First-principles data

The reaction O-Si(nPr)Cl2* + H2O → O-Si(nPr)Cl(OH)* + HCl (co-reactant's ligand exchange; following O-H* + Si(nPr)Cl3 → O-Si(nPr)Cl2* + HCl; the grafted Si is bonded to one O of the surface) on amorphous SiO2 with 4.1 OH per nm² (1.45 nm² cell) was studied in ωB97M-V//r2SCAN+rVV10 (remark: not checked against measurements; one patch of a glass that a learned potential made), where its adsorption energy before reaction (negative if bound) equals -0.53 eV, its reaction energy (from the separated reactants to the separated products) equals -0.17 eV, its reaction energy (from the separated reactants to the adsorbed products, before desorption) equals -0.35 eV and its desorption energy of the gaseous product equals 0.19 eV.

Within RPBE//r2SCAN+rVV10, the reaction SiHCl3(g) → SiHCl2* + Cl* (dissociative adsorption; the two halves go to the two atoms of one dimer) at whichever two nearby dimer atoms give the lowest path (bare Si and bare Si) on clean Si(001)-(2×1) modelled with a four-dimer supercell (surface supercell of 1.18 nm²) (remark: not checked against measurements) is found to have an adsorption energy before reaction (negative if bound) of 0.15 eV and a reaction energy (from the separated reactants to the product) of -1.52 eV.

Within rev-vdW-DF2//r2SCAN+rVV10, the reaction SiCl4(g) → SiCl3* + Cl* (dissociative adsorption; SiCl3 goes to the Ge atom and Cl to the Si atom) at the two atoms of one dimer (bare Si and bare Ge) on H-terminated Si(001)-(2×1) except at the reaction site (surface supercell of 2.36 nm²) (remark: not checked against measurements) is found to have an adsorption energy before reaction (negative if bound) of -0.40 eV and a reaction energy (from the separated reactants to the product) of -2.16 eV.